First-principles data

a 6-atom Ir cluster on hydroxylated α-Al2O3(0001), with 15.3 bridging OH per nm², lowest form found, unreacted with the surface by r2SCAN+rVV10 (remark: this method missed its lab check; the intact adatom is only metastable) -> binding energy per atom against isolated adatoms (positive if bound) 3.07 eV, energy to detach one atom as an isolated adatom 4.51 eV
amorphous SiO2 with 4.1 OH per nm², surface Si atom (bonded to 3 O, and to F of the adsorbate; level with the adsorbate-free surface's top heavy atom) beside adsorbed atomic F, coverage 0.69 per nm² by r2SCAN ΔSCF on r2SCAN+rVV10 geometries (remark: its lab check passed, but had no case like this; one small patch, and a learned potential made the glass; the surface is metastable, as it has a lower form; a bond of the surface opens) -> core-level Si 2p3/2 binding energy (from the vacuum level of the adsorbate-free surface, calibrated to one measured line) 109.56 eV, core-level Si 2p3/2 binding-energy shift (relative to the substrate's own line) 0.70 eV, initial-state part of the Si 2p3/2 shift (relative to the substrate's own line) 0.18 eV, final-state (screening) part of the Si 2p3/2 shift (relative to the substrate's own line) 0.52 eV
hydroxylated monoclinic HfO2(-111), with 2.3 terminal OH and 2.3 bridging OH per nm², band of the skeletal bend at S bonded to C and three O (mixed with the bend of OH bonded to two Hf; the higher in wavenumber of 2 such; 4 modes per cell) at the reacting site after the step OH* + MeSO3H → O3SMe* + H2O, 1.3 nm² cell by PBEsol (remark: not checked against measurements; the product may have lower forms) -> infrared intensity (per cell, field normal to the surface) 53 km/mol
zinc-blende cadmium sulfide, Re at the Cd position (Re$_{\mathrm{Cd}}$), Δμ$_i$ = 0 for all elements, relative to the elemental phases by HSE06 (remark: a hybrid suits this metal reservoir poorly; not checked against measurements) -> formation energy with Fermi level in mid gap 3.09 eV, most stable charge with Fermi level in mid gap 1 e, formation energy with Fermi level at valence band top (charge +3) 0.50 eV, formation energy with Fermi level at valence band top (charge +2) 1.02 eV, formation energy with Fermi level at valence band top (charge +1) 2.03 eV, formation energy with Fermi level at valence band top (charge 0) 4.01 eV
bare A face of GaAs(111) reconstructed with 2×2 periodicity, neutral Be atom on Ga's site, 1.66 nm² slab cell by RPBE//r2SCAN+rVV10 (remark: r2SCAN+rVV10 missed its lab check; a carrier lies partly on the slab's underside) -> segregation energy from the fifth atomic layer to the top atomic layer (negative if favourable) 0.26 eV, segregation energy from the fifth atomic layer to the third atomic layer (negative if favourable) -0.01 eV
cubic yttrium oxide in Ia$\bar{3}$, defect pair of N at the O position and N at the O position (N$_{\mathrm{O}}$–N$_{\mathrm{O}}$), charge +3, spin 1/2, about C1 symmetry, nucleus: Y with 4 O at 2.15 to 2.19 Å and 2 N at 2.42 Å, 2.42 Å from the atom with the most spin by HSE06 -> net spin on the atom (in its Voronoi cell) 0.044 electrons, net s spin on the atom (in its PAW sphere) -0.001 electrons, net p spin on the atom (in its PAW sphere) 0.020 electrons, net d spin on the atom (in its PAW sphere) 0.036 electrons, net f spin on the atom (in its PAW sphere) 0.008 electrons
acid hydrolysis with H$_3$O⁺ of the Si–H bond of SiH$_2$(SiH$_3$)–H, a Si cluster model, in water, 3 additional explicit water molecules, 1 M etchant, direct pathway without adduct formation by DLPNO-CCSD(T)/CBS//B3LYP-D4 plus ωB97M-V/SMD solvation (remark: this method missed its lab check; probably too high, as the hydronium must stay beside the bond) -> Gibbs energy of the reactant complex relative to the separated reactants (25 °C) 34.8 kJ/mol, Gibbs energy of the transition state relative to the separated reactants (Si-O forms, Si-H breaks and 2 H transfers, 25 °C) 142.7 kJ/mol
the reaction 19/13 ZrAl3(s) + ZrCpCl3(g) → 11/13 Al4C3(s) + 32/13 ZrC(s) + 1/2 [AlCl3]2(g) + 5/2 H2(g) by rev-vdW-DF2 (remark: this method missed its lab check, putting depositions too far uphill) -> electronic reaction energy -1.94 eV, reaction free energy with each gas at 1 bar (200 °C) -3.41 eV, reaction free energy with each gas at 1 bar (300 °C) -3.58 eV, reaction free energy with each gas at 1 bar (400 °C) -3.75 eV
amorphous HfOF$_2$, reaction HfI* + F* + HI(g) → HfI2* + HF(g) at a top Hf atom (originally bonded to 6 F), lateral cell area of 1.39 nm² by rev-vdW-DF2//r2SCAN+rVV10 (remark: not checked against measurements; a state may be metastable; one site of one small amorphous model) -> reaction energy of the ligand's uptake 0.56 eV
dissociation of adsorbed AlH(CH$_3$)$_2$ into adsorbed AlH(CH$_3$) and CH$_3$ on the Al/Ni-terminated NiAl(110) surface already bearing 5.3 CH$_3$ per nm², simulation cell of 0.94 nm² in the surface plane by rev-vdW-DF2 (remark: this method puts whole depositions too far uphill) -> reaction energy (each species adsorbed separately) 0.32 eV
reaction SiH3CH3* → CH3* + SiH3* on Si-terminated tetragonal MoSi2(112) precovered with 6.5 CH3 per nm², simulation cell of 1.24 nm² in the surface plane by harmonic transition-state theory on RPBE//rev-vdW-DF2 (remark: the layer has a lower arrangement that the search missed; the barrier may be far too high, as the path may not begin at the reactant's lowest pose; the surface itself rearranges; counts from the reactant's rearranged layer; the top may be too high, as its layer is in a higher form than the reactant's; may include a further rebuilding of the surface) -> log10 of the reaction probability per collision from the gas (300 °C, if the layer doesn't block it) -40.4
aqueous-phase acidic Si–Br hydrolysis with H$_3$O⁺ in a Si(SiH$_3$)$_3$–Br cluster representing silicon after halogen etching, 4 extra explicit H2O, [etchant] = 1 M, associative pathway by ωB97M-V/C-PCM//B3LYP-D4 (remark: this method missed its lab check; no saddle was found, so a constrained structure stands in for it; probably too high, as the hydronium must stay beside the bond) -> Gibbs energy of the first transition state relative to the separated reactants (Si-O forms, 25 °C) 64.9 kJ/mol